With r2SCAN with spin–orbit coupling, we obtain for valence-band holes in Zn2Ge2As3P in C2, no. 5 (remark: The undoped crystal's own electrons and holes change the coefficient by 10 μV/K or more up to 10¹⁸ per cm³ at 900 K, and the second set's often at heavier doping and lower temperature too. Those values hang on the gap, and on giving electrons and holes the same relaxation time. r2SCAN usually makes a gap too narrow. HSE06 gives these bands a gap of 1.30 eV) a 300 K Seebeck coefficient when doped to 1e+18 carriers per cubic centimeter of 408 uV/K, a 300 K Seebeck coefficient when doped to 1e+19 carriers per cubic centimeter of 234 uV/K, a 300 K Seebeck coefficient when doped to 1e+20 carriers per cubic centimeter of 106 uV/K and a 300 K Seebeck coefficient when doped to 1e+21 carriers per cubic centimeter of 40 uV/K.
With HSE06 with spin–orbit coupling, we obtain for holes in CaTiWO6 in P-31c a 300 K Seebeck coefficient when doped to 1e+18 carriers per cubic centimeter of 736 uV/K, a 300 K Seebeck coefficient when doped to 1e+19 carriers per cubic centimeter of 538 uV/K, a 300 K Seebeck coefficient when doped to 1e+20 carriers per cubic centimeter of 341 uV/K and a 300 K Seebeck coefficient when doped to 1e+21 carriers per cubic centimeter of 153 uV/K.
Calculations on electron transport in Ba2TeSe in R-3m, no. 166 with HSE06 with spin–orbit coupling yield a 300 K Seebeck coefficient when doped to 1e+18 carriers per cubic centimeter of -489 uV/K, a 300 K Seebeck coefficient when doped to 1e+19 carriers per cubic centimeter of -294 uV/K, a 300 K Seebeck coefficient when doped to 1e+20 carriers per cubic centimeter of -121 uV/K and a 300 K Seebeck coefficient when doped to 1e+21 carriers per cubic centimeter of -30 uV/K.
With r2SCAN with spin–orbit coupling, we obtain for valence-band holes in Cs2Al2O(AsO4)2 in P-1, no. 2 (remark: The holes are so heavy that they may hop rather than move in bands, which the calculation assumes) a 300 K Seebeck coefficient when doped to 1e+18 carriers per cubic centimeter of 776 uV/K, a 300 K Seebeck coefficient when doped to 1e+19 carriers per cubic centimeter of 577 uV/K, a 300 K Seebeck coefficient when doped to 1e+20 carriers per cubic centimeter of 379 uV/K and a 300 K Seebeck coefficient when doped to 1e+21 carriers per cubic centimeter of 180 uV/K.
With HSE06 with spin–orbit coupling, we obtain for electron transport in chalcopyrite BeGeP2 a 300 K Seebeck coefficient when doped to 1e+18 carriers per cubic centimeter of -436 uV/K, a 300 K Seebeck coefficient when doped to 1e+19 carriers per cubic centimeter of -246 uV/K, a 300 K Seebeck coefficient when doped to 1e+20 carriers per cubic centimeter of -103 uV/K and a 300 K Seebeck coefficient when doped to 1e+21 carriers per cubic centimeter of -41 uV/K.
Calculations on electrons in Ba5Si8O21 in C2/c with r2SCAN with spin–orbit coupling yield a 300 K Seebeck coefficient when doped to 1e+18 carriers per cubic centimeter of -397 uV/K, a 300 K Seebeck coefficient when doped to 1e+19 carriers per cubic centimeter of -207 uV/K and a 300 K Seebeck coefficient when doped to 1e+20 carriers per cubic centimeter of -63 uV/K.
Calculations on valence-band holes in Sr3TeSe2 in P-3m1, no. 164 with HSE06 with spin–orbit coupling yield a 300 K Seebeck coefficient when doped to 1e+18 carriers per cubic centimeter of 427 uV/K, a 300 K Seebeck coefficient when doped to 1e+19 carriers per cubic centimeter of 237 uV/K, a 300 K Seebeck coefficient when doped to 1e+20 carriers per cubic centimeter of 91 uV/K and a 300 K Seebeck coefficient when doped to 1e+21 carriers per cubic centimeter of 29 uV/K.
Calculations on electron transport in CsAlBr4 in Pnma, no. 62 with r2SCAN with spin–orbit coupling yield a 300 K Seebeck coefficient when doped to 1e+18 carriers per cubic centimeter of -374 uV/K, a 300 K Seebeck coefficient when doped to 1e+19 carriers per cubic centimeter of -187 uV/K and a 300 K Seebeck coefficient when doped to 1e+20 carriers per cubic centimeter of -56 uV/K.
Calculations on valence-band holes in Sr2LaBiO6 in R-3, no. 148 with HSE06 with spin–orbit coupling yield a 300 K Seebeck coefficient when doped to 1e+18 carriers per cubic centimeter of 701 uV/K, a 300 K Seebeck coefficient when doped to 1e+19 carriers per cubic centimeter of 503 uV/K, a 300 K Seebeck coefficient when doped to 1e+20 carriers per cubic centimeter of 309 uV/K and a 300 K Seebeck coefficient when doped to 1e+21 carriers per cubic centimeter of 136 uV/K.
With HSE06 with spin–orbit coupling, we obtain for electrons in Cd3BeSe4 in P-43m a 300 K Seebeck coefficient when doped to 1e+18 carriers per cubic centimeter of -251 uV/K, a 300 K Seebeck coefficient when doped to 1e+19 carriers per cubic centimeter of -92 uV/K and a 300 K Seebeck coefficient when doped to 1e+20 carriers per cubic centimeter of -24 uV/K.
With HSE06 with spin–orbit coupling, we obtain for valence-band holes in Sr3AlO4F in I4/mcm, no. 140 a 300 K Seebeck coefficient when doped to 1e+18 carriers per cubic centimeter of 679 uV/K, a 300 K Seebeck coefficient when doped to 1e+19 carriers per cubic centimeter of 481 uV/K, a 300 K Seebeck coefficient when doped to 1e+20 carriers per cubic centimeter of 287 uV/K and a 300 K Seebeck coefficient when doped to 1e+21 carriers per cubic centimeter of 117 uV/K.
With HSE06 with spin–orbit coupling, we obtain for electron transport in YScO3 in P6_3cm, no. 185 a 300 K Seebeck coefficient when doped to 1e+18 carriers per cubic centimeter of -635 uV/K, a 300 K Seebeck coefficient when doped to 1e+19 carriers per cubic centimeter of -437 uV/K, a 300 K Seebeck coefficient when doped to 1e+20 carriers per cubic centimeter of -239 uV/K and a 300 K Seebeck coefficient when doped to 1e+21 carriers per cubic centimeter of -62 uV/K.
With r2SCAN with spin–orbit coupling, we obtain for valence-band holes in Mg2Cd3Se5 in I-4m2, no. 119 a 300 K Seebeck coefficient when doped to 1e+18 carriers per cubic centimeter of 519 uV/K, a 300 K Seebeck coefficient when doped to 1e+19 carriers per cubic centimeter of 327 uV/K, a 300 K Seebeck coefficient when doped to 1e+20 carriers per cubic centimeter of 161 uV/K and a 300 K Seebeck coefficient when doped to 1e+21 carriers per cubic centimeter of 52 uV/K.
Calculations on valence-band holes in AgHg2AlSe4 in I-42m, no. 121 with r2SCAN with spin–orbit coupling (remark: The undoped crystal's own electrons and holes change the coefficient by 10 μV/K or more up to 10¹⁹ per cm³ at 600 K and up to 10²⁰ at 900 K, and the second set's often at heavier doping and lower temperature too. Those values, of which some even have their sign reversed, hang on the gap, and on giving electrons and holes the same relaxation time. r2SCAN usually makes a gap too narrow. HSE06 gives these bands a gap of 0.93 eV) yield a 300 K Seebeck coefficient when doped to 1e+18 carriers per cubic centimeter of 598 uV/K, a 300 K Seebeck coefficient when doped to 1e+19 carriers per cubic centimeter of 402 uV/K, a 300 K Seebeck coefficient when doped to 1e+20 carriers per cubic centimeter of 223 uV/K and a 300 K Seebeck coefficient when doped to 1e+21 carriers per cubic centimeter of 97 uV/K.
With HSE06 with spin–orbit coupling, we obtain for electron transport in HfS2 in P2_1/m, no. 11 a 300 K Seebeck coefficient when doped to 1e+18 carriers per cubic centimeter of -425 uV/K, a 300 K Seebeck coefficient when doped to 1e+19 carriers per cubic centimeter of -233 uV/K, a 300 K Seebeck coefficient when doped to 1e+20 carriers per cubic centimeter of -79 uV/K and a 300 K Seebeck coefficient when doped to 1e+21 carriers per cubic centimeter of -50 uV/K.
Calculations on valence-band holes in o-Zr3N4 with HSE06 with spin–orbit coupling yield a 300 K Seebeck coefficient when doped to 1e+18 carriers per cubic centimeter of 465 uV/K, a 300 K Seebeck coefficient when doped to 1e+19 carriers per cubic centimeter of 271 uV/K, a 300 K Seebeck coefficient when doped to 1e+20 carriers per cubic centimeter of 111 uV/K and a 300 K Seebeck coefficient when doped to 1e+21 carriers per cubic centimeter of 42 uV/K.